{"formula": "Pd", "xc": "LDA+SOC", "calculated bandgap [eV]": 0.0, "experimental value": "band gap = 0 eV (a metal, no gap)"}